Simulation summary

- GdH3 (space group P-3c1), neutral H vacancy (12-fold site), 24-atom cell: DFT-HSE06 (remark: doubtful) spin polarization around the Fermi energy 84.41 %
- B2 CoGa (space group Pm-3m), Na substituting for Co, 1 in 16: DFT-r2SCAN (remark: doubtful) spin polarization around the Fermi energy 15.10 %, M$_{tot}$ per cell 5.544 μ_B, highest spin magnetic moment among all atomic sites 0.944 μ_B
- monoclinic MgNi$_2$O$_4$ (space group C2/m): vdW-DF2 spin polarization around the Fermi energy 75.70 %, highest spin magnetic moment among all atomic sites 0.799 μ_B
- hexagonal AgAlCo$_2$ (space group P$\bar{6}$m2), Mg dopant on an Ag site, on 1 of 9 sublattice sites: DFT-PBEsol (remark: doubtful) spin polarization around the Fermi energy -37.24 %, M$_{tot}$ per cell 12.47 μ_B, highest spin magnetic moment among all atomic sites 0.833 μ_B
- NbVCo2 (space group P4/mmm), Ni substituting for Co, 1 in 16: DFT-PBEsol (remark: doubtful: the cells may be in different spin or electronic states, so their differences needn't come from the stated change) spin polarization around the Fermi energy 5.08 %, M$_{tot}$ per cell 1.982 μ_B, highest spin magnetic moment among all atomic sites 0.575 μ_B
- Mn2CoSn (space group F-43m), (110) surface, 6.3 Å film: DFT-HSE06 (remark: doubtful) spin polarization around the Fermi energy 41.48 %
- trigonal C$_2$Hf$_5$N$_4$V (space group P3m1), neutral N on the C site (next to 3 Hf and 3 V), 48 atoms/cell: r²SCAN+D3(BJ)-ATM (remark: doubtful) spin polarization around the Fermi energy -0.22 %, M$_{tot}$ per cell 1.141 μ_B, highest spin magnetic moment among all atomic sites 1.457 μ_B
- Co7Cu (space group Imm2), (100) surface, 3.7 Å film: DFT-PBEsol (remark: doubtful) spin polarization around the Fermi energy -70.61 %
- IrCo2NiGa4 (space group R-3m), (11-20) surface, 4.1 Å film: DFT-PBEsol (remark: doubtful) spin polarization around the Fermi energy -39.82 %
- Ba2Ru7O18 (space group P-1), Sn substituting for Ru (site 4 of 4), 1 in 7: r²SCAN+D3(BJ)-ATM (remark: doubtful: the cells may be in different spin or electronic states, so their differences needn't come from the stated change) spin polarization around the Fermi energy -26.38 %, M$_{tot}$ per cell 4.03 μ_B
- tetragonal Al$_7$Co$_3$Ni$_4$ (space group P4mm), Fe dopant on an Al site (site 1 of 7), Fe doping level: 7.14%: v2-sregTM spin polarization around the Fermi energy 0.85 %, highest spin magnetic moment among all atomic sites 2.810 μ_B
- Ni3In (space group P63/mmc), Ga substituting for In, 1 in 6: DFT-PBEsol (remark: doubtful: the average over energy may be far from the value at the Fermi level itself, and can even change the other way) spin polarization around the Fermi energy -18.61 %
- orthorhombic Au$_2$MnSn$_6$ (space group Immm), (001)-oriented surface, 14.3 Å thin film: DFT-PBEsol spin polarization around the Fermi energy -27.41 %, highest spin magnetic moment among all atomic sites 2.518 μ_B
- Pt7Cu2 (space group P-31m), Ni substituting for Cu, 1 in 6: DFT-r2SCAN spin polarization around the Fermi energy -4.79 %
- monoclinic Mo$_2$S$_3$Se$_5$V$_2$ (space group Pm), Cr dopant on a Mo site (next to 4 S and 2 Se), on 1 of 4 sublattice sites: DFT-r2SCAN spin polarization around the Fermi energy -26.02 %, highest spin magnetic moment among all atomic sites 2.102 μ_B
- monoclinic MoS$_{12}$WY$_5$ (space group C2): DFT (LDA) spin polarization around the Fermi energy 7.93 %, highest spin magnetic moment among all atomic sites 0.280 μ_B
- tetragonal FeNiPdPt (space group I$\bar{4}$m2), (100)-oriented surface, 5.7 Å thin film: DFT-HSE06 (remark: doubtful) spin polarization around the Fermi energy -23.26 %
- rhombohedral In$_2$MgO$_6$V (space group R3), neutral Mg on the In site (site 2 of 2), 40 atoms/cell: DFT-r2SCAN spin polarization around the Fermi energy 69.47 %, M$_{tot}$ per cell 3 μ_B, highest spin magnetic moment among all atomic sites 0.796 μ_B
- MnCoPtAl (space group F-43m), (110) surface, 4.2 Å film: DFT-r2SCAN (remark: doubtful) spin polarization around the Fermi energy -16.80 %
- cubic ErPt$_2$ (space group Fd$\bar{3}$m), Zr dopant on an Er site, on 1 of 8 sublattice sites: OFR2 (remark: not the ground state) spin polarization around the Fermi energy -61.89 %, highest spin magnetic moment among all atomic sites 2.610 μ_B
- tetragonal CuIn$_5$ (space group I4/mcm), Fe dopant on a Cu site, on 1 of 4 sublattice sites: HSEsol spin polarization around the Fermi energy -3.38 %, M$_{tot}$ per cell 1.955 μ_B, highest spin magnetic moment among all atomic sites 2.842 μ_B
- Ti6Bi2N, (0001) film, about 14 Å thick (on the ordered crystal's own axes), with Sc for the outermost Bi: BEEF-vdW spin polarization around the Fermi energy 4.48 %, highest spin magnetic moment among all atomic sites 0.509 μ_B
- monoclinic Fe$_3$Ni$_8$ (space group C2/m): HSE12s (remark: doubtful: the run may have ended in a false, metastable or unconverged electronic or spin state) spin polarization around the Fermi energy -25.93 %, highest spin magnetic moment among all atomic sites 3.561 μ_B
- tetragonal Al$_2$FeSc (space group P4/mmm), (110)-oriented surface, 6.2 Å thin film: DFT-r2SCAN (remark: doubtful) spin polarization around the Fermi energy -11.03 %
- rhombohedral Cu$_3$Ni$_2$Pt (space group R$\bar{3}$m), (0001)-oriented surface, 6.3 Å thin film: DFT-PBEsol (remark: doubtful) spin polarization around the Fermi energy -54.71 %
- ErIr2Si2 (100) (space group I4/mmm, tetragonal), 4.0 Å slab: DFT-PBEsol spin polarization around the Fermi energy -65.61 %, highest spin magnetic moment among all atomic sites 2.465 μ_B
- orthorhombic CrGa$_5$Ti$_6$ (space group Immm), (001)-oriented surface, 6.0 Å thin film: DFT-PBEsol (remark: doubtful) spin polarization around the Fermi energy 5.29 %
- CoPt2Cu (space group R3m), (11-20) surface, 8.0 Å film: DFT-r2SCAN (remark: doubtful) spin polarization around the Fermi energy -39.48 %
- orthorhombic Pd$_5$V$_3$ (space group Cmmm), neutral Pd on the vanadium site (next to 8 Pd and 4 V), 32 atoms/cell: DFT-r2SCAN spin polarization around the Fermi energy 39.52 %, highest spin magnetic moment among all atomic sites 1.746 μ_B
- tetragonal Hf$_2$NPtV (space group P4/mmm), neutral Pt vacancy, 30 atoms/cell: DFT-PBEsol (remark: doubtful) spin polarization around the Fermi energy -5.08 %, M$_{tot}$ per cell 0.206 μ_B
- AlB$_2$Mn$_2$ MAB phase, Sn dopant on an Al site, on 1 of 5 sublattice sites: DFT-r2SCAN (remark: doubtful: the cells may be in different spin or electronic states, so their differences needn't come from the stated change) spin polarization around the Fermi energy 20.78 %, M$_{tot}$ per cell 5.904 μ_B, highest spin magnetic moment among all atomic sites 0.947 μ_B
- L21 AlCo$_2$Mn: DFT-PBEsol (remark: doubtful) spin polarization around the Fermi energy 84.81 %